monolayer H-terminated Si(110) (one H per top Si atom) after uptake of a further 4.8 H atoms per nm², in-plane supercell area: 1.25 nm2 | r2SCAN+rVV10 (remark: a rebuilt layer, which a real surface needn't reach; from a provisional projection) | baseline mean ICOHP per surviving Si–Si back bond, prior to modification, surface Si that goes on to bond 1 added H -5.54 eV | ⟨ICOHP⟩ of intact Si–Si backbonds, after modification, surface Si with 1 added H -5.58 eV